First-principles data

crystal  functional  remark  result
Ni(CO)$_4$(ads) → Ni(CO)$_3$(ads) + CO(ads) on NiSi$_2$(111) with Si termination  rev-vdW-DF2  -  Ni-C separation at the saddle point for the dissociating bond 2.29 Å; imaginary frequency of the transition state (magnitude, rigid slab) 108 1/cm; Bader charge on the adsorbate in the transition state (net) -1.05 e; ZPE difference between transition state and initial state -0.05 eV
Ni(CO)$_4$(ads) → Ni(CO)$_3$(ads) + CO(ads) on mixed-terminated (Al/Ni) NiAl(110)  rev-vdW-DF2  -  Ni-C separation at the saddle point for the dissociating bond 1.95 Å; imaginary frequency of the transition state (magnitude, rigid slab) 103 1/cm; Bader charge on the adsorbate in the transition state (net) -1.00 e; ZPE difference between transition state and initial state -0.03 eV
Ni(CH$_2$CHCH$_2$)(CH$_2$CHCH)(ads) → Ni(CH$_2$CHCH$_2$)(ads) + CH$_2$CHCH(ads) on mixed-terminated (Ni/Si) NiSi(111)  rev-vdW-DF2  -  Ni-C separation at the saddle point for the dissociating bond 2.35 Å; imaginary frequency of the transition state (magnitude, rigid slab) 63 1/cm; Bader charge on the adsorbate in the transition state (net) -1.97 e; ZPE difference between transition state and initial state -0.01 eV
reaction Ni(CH2CHCH2)* → Ni* + CH2CHCH2* on Ni-terminated δ-Ni2Si(100) (axes b < a < c)  rev-vdW-DF2  the saddle has no imaginary mode on a rigid slab  Ni-C separation at the saddle point for the dissociating bond 2.62 Å; Bader charge on the adsorbate in the transition state (net) -0.33 e; ZPE difference between transition state and initial state -0.02 eV